Simulation summary

* Zr5Pt3C (P63/mcm), (10-11) surface: r²SCAN (remark: perhaps lowered by a distortion) surface energy 2.0 J/m2
* Mn2B5(10-10) surface (P63/mmc), no spin: GGA-PBEsol surface energy 3.3 J/m2
* Co2NiZnGa2 (P-3m1), (0001) surface: r²SCAN surface energy 1.9 J/m2
* Pd2CoCa2Si(100) surface (C2/m), no spin: GGA-PBEsol surface energy 1.2 J/m2
* AgPd6Fe(110) surface (Fm-3m): r²SCAN surface energy 1.6 J/m2
* AlGa2ZnMgAs3S2(11-26) surface (R3m): r²SCAN (remark: may be polar) surface energy 0.9 J/m2
* LiNbO3-type manganese metastannate(01-12) surface: r2SCAN+U (remark: may be polar) surface energy 1.4 J/m2
* HfMn3Co8Si4 (Pm-3m), (211) surface: r²SCAN surface energy 2.6 J/m2